Computed values

Al6WO12 (space group No. 148) (temperature: 300) was studied in Boltzmann equation in PET-MAD, on a structure that the potential relaxed and DFT didn't, where its mean lattice thermal conductivity at 300 K by the Boltzmann equation in a learned potential equals 5.74 W/(m K), its lattice thermal conductivity in its best direction at 300 K by the Boltzmann equation in a learned potential equals 6.64 W/(m K), its lattice thermal conductivity in its worst direction at 300 K by the Boltzmann equation in a learned potential equals 5.29 W/(m K), its ratio of the best direction's lattice thermal conductivity to the worst's at 300 K by the Boltzmann equation in a learned potential equals 1.25, its mean lattice thermal conductivity with one isotope of each element at 300 K by the Boltzmann equation in a learned potential equals 5.75 W/(m K) and its mean width of the phonons, as a share of their frequency, at 300 K by the Boltzmann equation in a learned potential equals 2.44 %.